škáchaite (CaCoC2O6), P_O, on 1 of 24 sublattice sites
functional: hybrid DFT (HSE06)
lattice constant a: 4.890 Å
unit cell dimension c: 16.41 Å
average distance from the dopant site to its nearest neighbor: 1.749 Å
relative change in volume per atom: 4.064 %

lead tin sulfide Pb4SnS5 (space group R-3m), (11-20) surface, 6.2 Å thick layer
functional: DFT (PBEsol)
electron affinity: 3.89 eV

In2AlN2P (space group Pm), Si substituting for P (next to 4 In), 1 in 4
functional: DFT-LDA
remark: doubtful: it includes the strain energy of another functional's geometry
energy of substitution: 1.45 eV

RhGe4 (space group P3121), Pb substituting for Ge (site 1 of 3), 1 in 24
functional: DFT (PBEsol)
energy of substitution: 0.88 eV

TaNb2Ru5 (space group Pbam), (100) surface, 13.5 Å film
functional: DFT (r2SCAN)
near-Fermi-level density of states (DOS, window half-width ≈ 0.2 eV): 0.611 states/eV per atom

layered perovskite potassium tetrafluorozincate, S_F (6-fold site), on 1 of 20 sublattice sites
functional: DFT (PBEsol)
net magnetic moment of the simulation cell (spin only): 1 μ_B
maximum site-projected spin moment: 0.564 μ_B

VPt2S4Te2 (space group C2/m)
functional: DFT-LDA
remark: doubtful: it includes the strain energy of another functional's geometry
E_f: -0.47 eV atom⁻¹

Pt-Au-Cu compound PtAu2Cu4 (space group I4/mmm)
functional: OFR2
near-Fermi-level density of states (DOS, window half-width ≈ 0.4 eV): 0.335 states/eV per atom

IrAl2 (space group Cmcm), (001) surface, 17.8 Å film
functional: DFT (r2SCAN)
work function Φ: 4.21 eV

Fe-Al compound Fe3Al2 (space group Fdd2), (100) surface, 8.6 Å thick layer
functional: MEAM (force field)
remark: doubtful: the cells may differ in a second way, such as a distortion that only some of them made, so their differences needn't come from the stated change
surface formation energy: 1.61 J m⁻²

Sc-Pt-Ag-Zn compound ScPtAgZn, film with its surfaces parallel to the (110) planes, ~9 Å thick
functional: DFT (PBEsol)
lattice constant a: 4.506 Å
cell length b: 6.372 Å
avg. NN distance rNN: 2.620 Å
out-of-plane distance between the outermost atoms: 8.195 Å

Mg3ScAlSiO8 (space group Cm)
functional: DFT (r2SCAN)
remark: doubtful
directional harmonic mean hole mass ⟨1/mh*⟩⁻¹: 2.490 m_0

Ca-La-Pt-In compound CaLaPt4In2 (space group P-6m2)
functional: HISS
near-Fermi-level density of states (DOS, window half-width ≈ 0.2 eV): 0.348 states/eV per atom

Ta-Pt compound Ta4Pt (space group I4/m)
functional: DFT (PBEsol)
lowest ω_opt(Γ) (< 0 if imaginary): 100.7 cm^-1

(11-20) InBSb2 surface (space group P3m1), 6.1 Å thick layer
functional: DFT (r2SCAN)
electron affinity: 3.87 eV

disodium hexafluorozirconate (space group P-31m), V_Na^{0}, 27 atoms/cell
functional: DFT (r2SCAN)
net magnetic moment of the simulation cell (spin only): 1 μ_B
maximum site-projected spin moment: 0.168 μ_B

YZn4Ga2 (space group Cmmm), (110) surface, 11.6 Å film
functional: DFT-LDA
near-Fermi-level density of states (DOS, window half-width ≈ 0.2 eV): 0.354 states/eV per atom

Li3ClI2 (space group Imm2), (100) surface, 4.3 Å film
functional: HSE12s
electron affinity: 1.80 eV

titanium sulfide TiS5 (space group Cmcm)
functional: MS-PBEl
remark: doubtful: it includes the strain energy of another functional's geometry
E_f: -0.49 eV atom⁻¹

barium calcium arsenide BaCaAs2 (space group P-6m2), (11-20) surface, 11.8 Å thick layer
functional: DFT-LDA
remark: doubtful: it includes the strain energy of another functional's geometry
surface formation energy: 0.82 J m⁻²

Sc2NiAl4Si2 (space group I4/mmm), (101) surface, 7.8 Å film
functional: vdW-DF3-opt2
remark: doubtful: it includes the strain energy of another functional's geometry
surface formation energy: 1.55 J m⁻²

magnesia (space group Ibam), P_O (site 2 of 3), on 1 of 24 sublattice sites
functional: DFT-LDA
net magnetic moment of the simulation cell (spin only): 1 μ_B
maximum site-projected spin moment: 0.717 μ_B

vanadium aluminum boride V4AlB5 (space group Amm2)
functional: DFT (PBEsol)
remark: doubtful: the cell and its end members may not have kept one structure
ΔH_mix relative to V2B3 (Cmcm) and V2Al3 (Cmcm): 88.03 meV atom⁻¹

tantalum gallium nitride Ta3Ga2N (space group P4132)
functional: PET-MAD-S 1.6 (machine-learned potential)
cell volume per atom: 14.2 Å³ per atom

Ga2NAs (space group Pm), V_Ga^{0} (site 3 of 6), 24 atoms/cell
functional: DFT (r2SCAN)
near-Fermi-level density of states (DOS, window half-width ≈ 0.4 eV): 0.190 states/eV per atom

zirconium chromium nitride Zr2CrN3 (space group Immm)
functional: DFT (PBEsol)
near-Fermi-level density of states (DOS, window half-width ≈ 0.2 eV): 0.313 states/eV per atom
degree of spin polarisation around EF: -15.63 %
maximum site-projected spin moment: 2.247 μ_B

(10-11) ilmenite-type zinc metatitanate surface (space group R-3), 16.7 Å thick layer
functional: DFT (r2SCAN)
surface formation energy: 1.27 J m⁻²

Zr-Zn-Sn compound Zr5ZnSn3 (space group P63/mcm), In_Sn, on 1 of 12 sublattice sites
functional: DFT (PBEsol)
near-Fermi-level density of states (DOS, window half-width ≈ 0.4 eV): 0.740 states/eV per atom

Sr2Zr2Sb2OF2 (space group I4/mmm), neutral Sr vacancy, 36-atom cell, from the pure elements
functional: r2SCAN+SOC
remark: doubtful: it includes the strain energy of another functional's geometry
defect formation energy: 3.91 eV

Sc-Zr-Bi compound ScZr2Bi (space group Cmcm), (001) surface, 6.4 Å thick layer
functional: DFT (PBEsol)
near-Fermi-level density of states (DOS, window half-width ≈ 0.2 eV): 1.057 states/eV per atom

L12 Pt3Sn, Pd_Sn, on 1 of 8 sublattice sites
functional: hybrid DFT (HSE06)
near-Fermi-level density of states (DOS, window half-width ≈ 0.4 eV): 0.464 states/eV per atom

wolframite-type magnesium tungsten oxide (space group P2/c), Ir_W, on 1 of 8 sublattice sites
functional: SOGGA11
remark: doubtful: it includes the strain energy of another functional's geometry
energy of substitution: 7.90 eV